DFT results

crystal, case, theory, remark, result
"Si3N4 (amorphous, surface F: 4.3 nm⁻², surface NH: 4.3 nm⁻²)", "etch step (*N)2SiF2 + H(g) → (*N)SiHF2 + *N• (H• breaking the Si-N back bond, from the Si side; once the site has reacted with 1 HF), initial bonds (Å) of one Si at the site: F 1.58, F 1.58, N 1.72, N 1.74, bond broken: 1.74 Å, cell area: 1.16 nm²", rev-vdW-DF2//r2SCAN+rVV10, "not checked against measurements; its edge-sharing tetrahedra may be unusually reactive; one patch of a glass that a learned potential made; one site of one small amorphous model; the surface is metastable, as it has a lower form", product energy relative to the separated reactants -0.10 eV
"step CH3CH(CH3)NC(CH3)NC(CH3)CH3* → CH3CH(CH3)NC(CH3)N* + CH3CCH3* on the θ phase of CuAl2, (101) facet, Al/Cu-terminated", -, rev-vdW-DF2, not checked against measurements, reaction energy at infinite separation of the adsorbed species -0.06 eV
the reaction Al(CH3CH(CH2)CH3)2(CH2CHCH2)* → Al(CH3CH(CH2)CH3)(CH2CHCH2)* + CH3CH(CH2)CH3* on Al-terminated Ni2Al3(10-11), -, optB88-vdW//rev-vdW-DF2, this method puts whole depositions too far uphill, reaction energy at infinite separation of the adsorbed species -0.52 eV
CH3CCHCCH2* → CH2CCHC* + CH3* on Co/Si-terminated CoSi2(110), -, rev-vdW-DF2, not checked against measurements, reaction energy at infinite separation of the adsorbed species 0.84 eV
H2O2(ads) → 2 OH(ads) on Ir(111) with 9.7 preadsorbed O atoms per nm², surface cell area 1.03 nm², r2SCAN+rVV10//rev-vdW-DF2, "not checked against measurements; the layer rearranges into a higher form than its reference, and a lower one may exist; the search may have missed a lower arrangement of the layer", reaction energy at infinite separation of the adsorbed species -1.81 eV
otherwise hydrogen-terminated Si(001) 2x1 surface with rebonded SB-type steps, "reaction PH2C(CH3)3(g) → PH2* + C(CH3)3* (dissociative adsorption) at two neighbouring rebonded atoms at a step's foot (bare Si and bare Si), 4.73 nm² surface cell", ωB97M-V//r2SCAN+rVV10, not checked against measurements, reaction energy from separated reactants to product -3.29 eV
amorphous SiO2 with a surface OH density of 4.1 nm⁻², "reaction O-H* + O-Al(OMe)2* → (O)2Al(OMe)* + MeOH (later ligand exchange; following O-H* + Al(OMe)3 → O-Al(OMe)2* + MeOH; the grafted Al is bonded to one O and one OH of the surface), 1.45 nm² supercell", HSE06-D3(BJ)//r2SCAN+rVV10 with a ωB97M-V cluster correction, not checked against measurements; one patch of a glass that a learned potential made, ΔE_rxn (to separated products) 1.54 eV; ΔE to the adsorbed products (before desorption) -0.13 eV; energy change on desorption of the product molecule (adsorbed → gas) 1.67 eV
H-elimination step cyclo[CH2CH2CH2CH2CH]* → cyclo[CH2CH2CH2CHCH]* + H* on an Cu(111) slab, -, optB88-vdW//rev-vdW-DF2, not checked against measurements, reaction energy at infinite separation of the adsorbed species -0.11 eV
reaction Hf(MeCp)2(NH)* → Hf(MeCp)2N* + H* on Hf/N-terminated HfN(100), -, optB88-vdW//rev-vdW-DF2, "this method puts whole depositions too far uphill; an adsorbate's ring lies on the surface, and has nearly left its metal", reaction energy at infinite separation of the adsorbed species 0.14 eV
the reaction SiH3CH3* → SiH2CH3* + H* on Si-terminated hexagonal MoSi2(10-11), -, r2SCAN+rVV10//rev-vdW-DF2, not checked against measurements, reaction energy at infinite separation of the adsorbed species -1.26 eV
reaction Ru(Cp)* → Ru(cyclo[CCHCHCHCH])* + H* on Al/Ru-terminated RuAl(110), -, r2SCAN+rVV10//rev-vdW-DF2, "this method puts whole depositions too far uphill; an adsorbate's ring lies on the surface, and has nearly left its metal; the slab's lower magnetic state isn't used", reaction energy at infinite separation of the adsorbed species -0.17 eV
amorphous ZrO2, "reaction Zr-O + HBr → Zr-Br + H-O of one molecule with one Zr-O bond, at one 2.01 Å bond picked for a low product, with the attacked Zr bonded to 7 O, and the leaving O to 2 Zr at an angle of 146° to the bond", PBE0-D3(BJ) on r2SCAN+rVV10 geometries, the same calculation in r2SCAN+rVV10 missed its lab check on reaction energies; a learned potential made the glass; other bonds change too; the search is unsure in glasses with a metal; the molecule falls apart with no barrier; the attacked bond doesn't fully break, "reaction energy ΔE referenced to the isolated molecule and the bare glass, negative if favorable -0.74 eV"
the reaction SiF(CH3)3* → SiF(CH3)2* + CH3* on W(110), -, RPBE//rev-vdW-DF2, not checked against measurements, reaction energy at infinite separation of the adsorbed species -0.51 eV
SiH3CH3* → SiH2CH3* + H* step on Si-terminated Mo3Si(110) at a CH3 precoverage of 7.4 nm⁻², surface cell area 1.35 nm², optB88-vdW//rev-vdW-DF2, "not checked against measurements; the layer rearranges into a higher form than its reference, and a lower one may exist; the layer rearranges into a lower form than its reference; the layer has a lower arrangement that the search missed", reaction energy at infinite separation of the adsorbed species -0.37 eV
elementary step cyclo[C(CHO)CHCHCHCH]* + O* -> cyclo[C(CO)CHCHCHCH]* + OH* on the Rh(100) surface, -, r2SCAN+rVV10//rev-vdW-DF2, not checked against measurements, reaction energy at infinite separation of the adsorbed species 0.11 eV
the reaction CH3* → CH2* + H* on Ru(10-15) precovered with 7.4 CH3 per nm², 1.35 nm² cell, optB88-vdW//rev-vdW-DF2, not checked against measurements, reaction energy at infinite separation of the adsorbed species -0.11 eV